DD-PBE0 on HSE06 geometries predicts that zinc substituting for lanthanum (Zn_La) in A-type La₂O₃ (charge +2, spin 3/2, about C3v symmetry, nucleus: La with 7 O at 2.34 to 2.76 Å, 2.75 Å from the atom with the most spin, mean of 3 alike) (remark: a lower, rearranged state exists; the ground state is unsure; the isotropic part lacks core polarization) has an isotropic ¹³⁹La hyperfine coupling a of -7.59 MHz and an axial ¹³⁹La hyperfine coupling b (A∥ = a + 2b) of 0.63 MHz.